Ru(0001) + 1/4 ML O (hcp hollows, 2×2), band of the skeletal bend at N bonded to two C and two Ru (mixed with the antisymmetric Ru-N stretch of N bonded to two C and two Ru; the lower in wavenumber of 2 such; one mode per cell) at the reacting site after the step SiMe3(NMe2) → SiMe3* + NMe2*, cell area 1.0 nm² by DFT (PBEsol) (remark: not checked against measurements; the product may have lower forms) -> infrared intensity (per cell, field normal to the surface) 0.0 km/mol